- bare Rh(111), surface Rh atom (bonded to 9 Rh, and to Al of the adsorbate; level with the adsorbate-free surface's top heavy atom) beside reacted AlCl3 (split into AlCl2 (on Rh) and Cl (on Rh)), coverage 1.01 per nm²: r²SCAN ΔSCF on r²SCAN+rVV10 geometries (remark: its lab check passed, but had no case like this; other products may be lower) Fermi-referenced Rh 3d5/2 XPS binding energy calibrated to a single measured peak 306.92 eV, Rh 3d5/2 core-level shift with respect to the substrate line -0.30 eV, ΔBE_initial(Rh 3d5/2) vs. substrate peak -0.49 eV, final-state (screening) contribution to the Rh 3d5/2 binding energy shift from the substrate line 0.19 eV